Crystal	Symmetry	Functional	ΔE_f [eV/atom]
KNa2ScCl6	R3	r²SCAN+rVV10	-2.32
Cu2YPrO2S2	P4mm, No. 99	r2SCAN	-2.19
IrRhLa6	P-31c, No. 163	r2SCAN	-0.45
Ag2CoY8	Cm, No. 8	r2SCAN	-0.05
CuCaSrSi3	Fmmm, No. 69	r2SCAN	-0.55
Al5AuIrLa	Imm2, No. 44	r2SCAN	-0.73
Co15Mn2La2	R-3m, No. 166	r2SCAN	-0.02
InZn3Ni4	R-3m, No. 166	r2SCAN	-0.18